Simulation summary

Ni₂RhTe₃ (P2₁/m) / r2SCAN+rVV10 / exfoliation energy (E_exf): 27.6 meV/Å² / layer exfoliation energy (ΔE_exf): 89 meV/atom / monolayer DOS at E_F: 0.58 per eV per atom / monolayer work function: 4.55 eV / layer thickness between outermost atomic planes: 3.70 Å
Ca₃MnBr₈ (R3̄m) / r2SCAN+U+rVV10 / exfoliation energy (E_exf): 10.5 meV/Å² / layer exfoliation energy (ΔE_exf): 52 meV/atom / ionisation energy I of the free-standing layer: 7.29 eV / monolayer EA: 2.99 eV
C₁₂H₁₄CaN₂O₈ (C2/m) / r2SCAN+rVV10 / exfoliation energy (E_exf): 38.6 meV/Å² / layer exfoliation energy (ΔE_exf): 44 meV/atom / ionisation energy I of the free-standing layer: 4.80 eV / monolayer EA: 1.66 eV
NiVTe₄ (P2/m) / r2SCAN+rVV10 / exfoliation energy (E_exf): 29.3 meV/Å² / layer exfoliation energy (ΔE_exf): 124 meV/atom / exfoliation energy E_exf with the layer frozen at its bulk geometry: 36.7 meV/Å² / monolayer DOS at E_F: 0.53 per eV per atom / monolayer work function: 5.10 eV
ordered Zr₀.₅Ti₀.₅S₃ (Pm) / r2SCAN+rVV10 / exfoliation energy (E_exf): 21.3 meV/Å² / layer exfoliation energy (ΔE_exf): 48 meV/atom / electrostatic potential step across the monolayer: 0.23 eV / layer thickness between outermost atomic planes: 5.79 Å / interlayer d-spacing of the bulk: 8.85 Å
CaSn₂N₂ (R3̄m) / r2SCAN+rVV10 / exfoliation energy (E_exf): 19.9 meV/Å² / layer exfoliation energy (ΔE_exf): 38 meV/atom / exfoliation energy relative to a lower-energy bulk stacking: 24.0 meV/Å²
BaSrAu (P3m1) / r2SCAN+rVV10 / exfoliation energy (E_exf): 31.2 meV/Å² / layer exfoliation energy (ΔE_exf): 190 meV/atom / exfoliation energy relative to a lower-energy bulk stacking: 32.0 meV/Å² / monolayer DOS at E_F: 0.58 per eV per atom / monolayer work function: 2.84 eV
NiAsTe₄ (P2/m) / r2SCAN+rVV10 / exfoliation energy (E_exf): 23.7 meV/Å² / layer exfoliation energy (ΔE_exf): 100 meV/atom / exfoliation energy relative to a lower-energy bulk stacking: 26.7 meV/Å² / monolayer DOS at E_F: 0.56 per eV per atom / monolayer work function: 4.89 eV
C4H5DyN2O7S (P21/c) / r2SCAN+rVV10 (remark: 4f levels left out) / exfoliation energy (E_exf): 55.0 meV/Å² / layer exfoliation energy (ΔE_exf): 53 meV/atom / exfoliation energy E_exf with the layer frozen at its bulk geometry: 68.5 meV/Å² / ionisation energy I of the free-standing layer: 4.55 eV / layer thickness between outermost atomic planes: 12.61 Å
UO2(SeO3) (P21/m) / r2SCAN+rVV10 / exfoliation energy (E_exf): 27.0 meV/Å² / layer exfoliation energy (ΔE_exf): 76 meV/atom / ionisation energy I of the free-standing layer: 7.56 eV
Ba₆IrO₂ (C2/c) / r2SCAN+rVV10 / exfoliation energy (E_exf): 29.7 meV/Å² / layer exfoliation energy (ΔE_exf): 171 meV/atom / monolayer DOS at E_F: 0.84 per eV per atom / monolayer work function: 2.45 eV / layer thickness between outermost atomic planes: 3.46 Å
La₂PbAt₂ (P3̄m1) / r2SCAN+rVV10 / exfoliation energy (E_exf): 12.9 meV/Å² / layer exfoliation energy (ΔE_exf): 49 meV/atom / exfoliation energy relative to a lower-energy bulk stacking: 13.3 meV/Å²
BiInS₂ (P3m1) / r2SCAN+rVV10 / exfoliation energy (E_exf): 13.4 meV/Å² / layer exfoliation energy (ΔE_exf): 46 meV/atom / exfoliation energy relative to a lower-energy bulk stacking: 23.2 meV/Å² / electrostatic potential step across the monolayer: 0.90 eV
FeWCl₅ (C2/c) / r2SCAN+U+rVV10 / exfoliation energy (E_exf): 13.1 meV/Å² / layer exfoliation energy (ΔE_exf): 52 meV/atom / ionisation energy I of the free-standing layer: 6.92 eV
LuHI2 (P63/mmc) / r2SCAN+rVV10 / exfoliation energy (E_exf): 15.5 meV/Å² / layer exfoliation energy (ΔE_exf): 51 meV/atom / exfoliation energy relative to a lower-energy bulk stacking: 15.8 meV/Å²
CuTe (Pmmn) / r2SCAN+rVV10 / exfoliation energy (E_exf): 21.2 meV/Å² / layer exfoliation energy (ΔE_exf): 68 meV/atom / monolayer DOS at E_F: 0.31 per eV per atom / monolayer work function: 4.66 eV / layer thickness between outermost atomic planes: 3.82 Å
ScPu₂Br₆ (C2/m) / r2SCAN+rVV10 / exfoliation energy (E_exf): 12.7 meV/Å² / layer exfoliation energy (ΔE_exf): 56 meV/atom / exfoliation energy relative to a lower-energy bulk stacking: 12.9 meV/Å²
MgMn₂I₆ (C2/m) / r2SCAN+U+rVV10 / exfoliation energy (E_exf): 12.4 meV/Å² / layer exfoliation energy (ΔE_exf): 62 meV/atom / ionisation energy I of the free-standing layer: 6.23 eV
HoErGeBr₂ (P3m1) / r2SCAN+rVV10 (remark: 4f levels left out) / exfoliation energy (E_exf): 13.4 meV/Å² / layer exfoliation energy (ΔE_exf): 38 meV/atom / electrostatic potential step across the monolayer: 0.03 eV / layer thickness between outermost atomic planes: 6.62 Å
SnGe₂As₃ (C2/m) / r2SCAN+rVV10 / exfoliation energy (E_exf): 19.3 meV/Å² / layer exfoliation energy (ΔE_exf): 70 meV/atom / ionisation energy I of the free-standing layer: 5.41 eV
SrRe₂O₈ (P3̄m1) / r2SCAN+rVV10 / exfoliation energy (E_exf): 24.5 meV/Å² / layer exfoliation energy (ΔE_exf): 83 meV/atom / ionisation energy I of the free-standing layer: 9.10 eV
IrICl₂ (P1̄) / r2SCAN+rVV10 / exfoliation energy (E_exf): 13.8 meV/Å² / layer exfoliation energy (ΔE_exf): 59 meV/atom / exfoliation energy relative to a lower-energy bulk stacking: 14.6 meV/Å²
TiNbSe₄ (P2/m) / r2SCAN+rVV10 / exfoliation energy (E_exf): 23.3 meV/Å² / layer exfoliation energy (ΔE_exf): 83 meV/atom / monolayer DOS at E_F: 0.41 per eV per atom / monolayer work function: 5.21 eV / layer thickness between outermost atomic planes: 3.21 Å
CoTa₂S₅ (Cmcm) / r2SCAN+rVV10 / exfoliation energy (E_exf): 19.5 meV/Å² / layer exfoliation energy (ΔE_exf): 62 meV/atom / ionisation energy I of the free-standing layer: 5.74 eV
SnSO4 (P-1) / r2SCAN+rVV10 / exfoliation energy (E_exf): 23.4 meV/Å² / layer exfoliation energy (ΔE_exf): 64 meV/atom / exfoliation energy E_exf with the layer frozen at its bulk geometry: 29.4 meV/Å²
V₃S₂ (I4/mmm) / r2SCAN+rVV10 / exfoliation energy (E_exf): 32.4 meV/Å² / layer exfoliation energy (ΔE_exf): 63 meV/atom / monolayer DOS at E_F: 0.60 per eV per atom / monolayer work function: 4.48 eV / net magnetisation M of the isolated layer: 0.75 μB per formula unit
Ba₄PtP (P2/m) / r2SCAN+rVV10 / exfoliation energy (E_exf): 34.3 meV/Å² / layer exfoliation energy (ΔE_exf): 209 meV/atom / exfoliation energy relative to a lower-energy bulk stacking: 34.7 meV/Å² / monolayer DOS at E_F: 0.69 per eV per atom / monolayer work function: 2.75 eV
Li2WBr6 (R-3) / r2SCAN+U+rVV10 / exfoliation energy (E_exf): 12.8 meV/Å² / layer exfoliation energy (ΔE_exf): 54 meV/atom / ionisation energy I of the free-standing layer: 6.92 eV
C₂H₆O₆P₂Pu (P2₁/c) / r2SCAN+rVV10 / exfoliation energy (E_exf): 13.2 meV/Å² / layer exfoliation energy (ΔE_exf): 19 meV/atom / ionisation energy I of the free-standing layer: 5.84 eV
Ca(SH)Cl (C2/m) / r2SCAN+rVV10 / exfoliation energy (E_exf): 10.4 meV/Å² / layer exfoliation energy (ΔE_exf): 40 meV/atom / exfoliation energy relative to a lower-energy bulk stacking: 12.2 meV/Å² / ionisation energy I of the free-standing layer: 6.18 eV
PaO₂Br (Cmcm) / r2SCAN+rVV10 / exfoliation energy (E_exf): 13.8 meV/Å² / layer exfoliation energy (ΔE_exf): 29 meV/atom / ionisation energy I of the free-standing layer: 7.90 eV
C5H4CuN2O4 (P21/c) / r2SCAN+rVV10 / exfoliation energy (E_exf): 49.2 meV/Å² / layer exfoliation energy (ΔE_exf): 59 meV/atom / ionisation energy I of the free-standing layer: 4.21 eV / monolayer EA: 3.21 eV